Computed values

With harmonic transition-state theory on optB88-vdW//rev-vdW-DF2, we obtain for bond scission CH2CO* → CH2* + CO* on Si-terminated MnP-structure RhSi(011) (b < a < c) bearing 15.2 Si per nm² (surface cell area 1.58 nm²) (remark: the same calculation in rev-vdW-DF2 missed its lab check on clean surfaces' barriers; an adsorbed state may be short-lived; the surface itself rearranges) a base-10 logarithm of the per-site reverse rate constant in s⁻¹ at 300 °C and unit coverages of -1.1.
With HSE06-D3(BJ)//r²SCAN+rVV10, we obtain for the reaction O-H* + InCp → O-In* + CpH (first ligand exchange) on rutile SnO2(110), hydroxylated with 4.7 terminal OH/nm² and 4.7 bridging OH/nm² (1.29 nm² surface cell) (remark: not checked against measurements; its electronic state is in doubt; sensitive to the slab's thickness) a reaction energy after desorption of the gaseous product, relative to the separated reactants of -0.39 eV, a product-complex energy relative to the separated reactants (products adsorbed, not yet desorbed) of -0.94 eV and an E_des (product) of 0.55 eV.
Calculations on MoO2I2(ads) → MoO2I(ads) + I(ads) on Si-terminated Mo5Si3(110) with harmonic transition-state theory on optB88-vdW//rev-vdW-DF2 (remark: the same calculation in rev-vdW-DF2 missed its lab check on barriers; close to its periodic image, so may depend on the cell's size; it probably has a faster way to split; no saddle, as the path falls straight to the products) yield a log₁₀ of the forward rate constant k_f (s⁻¹) at 200 °C of 9.5, a log₁₀ of the forward rate constant k_f (s⁻¹) at 300 °C of 9.9, a log₁₀ of the forward rate constant k_f (s⁻¹) at 400 °C of 10.2, a base-10 logarithm of the per-site reverse rate constant in s⁻¹ at 300 °C and unit coverages of 3.8 and a log₁₀ of the surface reaction probability per collision from the gas phase at 300 °C of 0.0.
With r²SCAN+rVV10, we obtain for the band of the bend of OH bonded to Si (mixed with the C-C stretch of CH3 bonded to C; rock of CH3 bonded to C; 2 modes per cell) at the reacting site after the step O-SiMe3* + AlMe2(OiPr) → O-AlMe(OiPr)* + SiMe4 (earlier: SiMe3(NMe2) binds at O-H and loses NMe2 as HNMe2) on OH-terminated α-cristobalite SiO2(101) with 4.9 single Si-OH groups per nm² (cell area 1.6 nm²) (remark: not checked against measurements; the product may have lower forms) an IR intensity per cell with the field normal to the surface of 32 km/mol.
With HSE06-D3(BJ)//r²SCAN+rVV10, we obtain for the reaction O-H* + (O)2Zr(NEtMe)2* → (O)3Zr(NEtMe)* + HNEtMe (later ligand exchange; following O-H* + Zr(NEtMe)4 → O-Zr(NEtMe)3* + HNEtMe and then O-H* + O-Zr(NEtMe)3* → (O)2Zr(NEtMe)2* + HNEtMe; the grafted Zr is bonded to two O and one OH of the surface) on hydroxylated α-Al2O3(0001) (15.3 bridging OH nm⁻²) (1.37 nm² supercell) a computed pre-reaction bandgap of the thin slab with surface states included of 4.10 eV, a vacuum-aligned highest occupied eigenvalue of the initial slab of -4.96 eV, a pre-reaction slab LUMO (vs. vacuum) of -0.86 eV, a computed E_LUMO − E_HOMO of the thin slab in the TS configuration (surface states counted) of 4.42 eV, a computed band gap of the thin slab after the reaction step (surface states included, any gas-phase product removed) of 4.44 eV and a highest occupied level of the slab relative to the vacuum level after the reaction and removal of any gaseous product of -5.30 eV.
Calculations on a pair made of a substitutional Ti impurity at the Zr site and a substitutional Mg impurity at the Zr site (TiZr–MgZr) in monoclinic ZrO2 (charge -2, atom: O with 1 Ti at 1.80 Å, 1 Mg at 2.10 Å and 1 Zr at 2.17 Å, 1.8 Å from the defect) with PBEsol ΔSCF on r²SCAN geometries (remark: such values missed their lab check) yield an O 1s binding energy shift with respect to the corresponding site in the pristine bulk of -0.39 eV and an O 1s core-level binding energy shift relative to the average over O sites in the perfect crystal of -0.61 eV.
With rev-vdW-DF2, we obtain for a single Cr adatom on bare MgO(100) (remark: the same calculation in r2SCAN+rVV10 missed its lab check on metal adatoms) an adatom binding energy relative to the free atom (negative = bound) of -0.611 eV.
Calculations on Ho-doped monoclinic HfO2 (P21/c) with Ho on 18.8% of cation sites and charge-compensating vacancies on 4.69% of O sites (0 GPa, Hf26Ho6O61 quasirandom supercell, single configuration) with r²SCAN+rVV10 yield a calculated density of 9.719 g/cm³ and an ω_eff of the polar phonons of 334 cm^-1.
Calculations on an O atom (bonded to 3 In; 3.04 Å from the defect) at an O vacancy holding one H (charge -1; as H on metal; the missing O was bonded to 2 In, 1 Ga and 1 Zn; nearest metals Ga at 2.1 Å, In at 2.1 Å, Zn at 2.5 Å, In at 2.5 Å and In at 3.6 Å) in amorphous In-Ga-Zn-O (In:Ga:Zn = 3:2:1) with HSE06 on r²SCAN geometries (remark: such values missed their lab check; a learned potential made the glass; metals trap two of the electrons, and in HSE06 such forms are almost never as stable as charge +1; includes a lasting rearrangement of the glass) yield a ¹⁷O quadrupolar coupling constant C_Q of 4.02 MHz.
Calculations on the reaction N2H4* → NH2NH* + H* on Ru(0001) precovered with 5.9 O per nm² (1.02 nm² cell) with rev-vdW-DF2 yield a r(N···H) of the scissile bond in the transition structure of 1.56 angstrom, a magnitude of the TS imaginary frequency with the slab atoms held fixed of 1030 cm^-1, a net atomic Bader charges summed over the adsorbate in the transition state of -0.10 e and a ZPE correction to E_a,fwd of -0.26 eV.
Calculations on a selenium divacancy (VSe–VSe) in ZnSe (energetically preferred configuration in each charge state) with HSE06 (remark: the pair may not be bound; not checked against measurements) yield a formation energy change ΔE_form at the VBM for defect charge +4 and a -1.5% hydrostatic change in cell volume of 334 meV, a formation energy change ΔE_form at the VBM for defect charge +4 and a +1.5% hydrostatic change in cell volume of -339 meV, a formation energy shift for q = +4 at E_F = E_V under -2% in-plane biaxial strain on (001), energetically preferred orientation of 565 meV, a formation energy shift for q = +4 at E_F = E_V under +2% in-plane biaxial strain on (001), energetically preferred orientation of -42 meV, a change in defect formation energy at -1% strain under uniaxial stress along [110] for charge state +4, most favorable orientation, Fermi level at the VBM of 262 meV and a change in defect formation energy at +1% strain under uniaxial stress along [110] for charge state +4, most favorable orientation, Fermi level at the VBM of -5 meV.
With RPBE//r²SCAN+rVV10, we obtain for the removal of one surface atom as IrF4(g) on Ir(111), with a quarter layer of O in fcc hollows (2×2), after adsorbing 15.7 F per nm² (1.02 nm² cell) (remark: not checked against measurements; a rebuilt layer, which a real surface needn't reach; an upper bound) an energy of removal at the most favourable site found, using surface ligands where any are needed of 1.81 eV.
Calculations on the RuO2/o-Hf0.5Zr0.5O2/RuO2 stack in short circuit ((001)-oriented Pca2_1 film, O-terminated (100) electrodes) (8 cation planes thick, ordered alloy, rutile RuO2 strained to fit the film, abrupt single-domain model, polarization counted from cubic fluorite, with 1/2 O removed and 1/2 N added for each outermost cation at its top interface, polarized away from the top interface) with LDA on r²SCAN+rVV10 geometries (remark: not checked against measurements; an electrode reconstructed; sensitive to spin; sensitive to spin in the reference capacitor; the reference film became distorted at an interface) yield a Δ(E_CBM − E_F) at the top interface relative to the stoichiometric termination of -0.71 eV.
With HSE06 (relaxed in HSE06) + transition-state theory with r²SCAN prefactors, we obtain for interstitial H in amorphous In-Zn oxide (In:Zn = 1:1) (162-atom sample no. 4) (remark: a learned potential made the glass; the activation energy is too high, to judge by measurements; corrected for the glass's own relaxation) a lg(D_0 / cm² s⁻¹), charge state +1, Arrhenius fit over 100–400 °C of -2.1.
With HSE06, we obtain for a pair made of a H interstitial and a substitutional Ta impurity at the Hf site (H(i)–Ta(Hf)) in m-HfO2 (total magnetic moment 0 μB for q = 0 and 1 μB for q = -1) an offset ΔQ of the potential energy curve minima for charge states 0 and -1 of 1.79 amu^½ Å and a ΔR_max between charge states 0 and -1 of 0.16 angstrom.
Calculations on the reaction between H2O and In(OH)2(NHInCl2(H2O))(H2O) in water yielding In(OH)2(NH2)(H2O) and InCl2(OH)(H2O) (1 M undissociated species in pure water, implicit solvent only) with ωB97M-V/SMD//B3LYP-D4 (remark: checked against only a few measurements) yield a reaction free energy at 25 °C of 10.1 kJ mol⁻¹ and a ΔE_rxn (electronic) of 38.7 kJ mol⁻¹.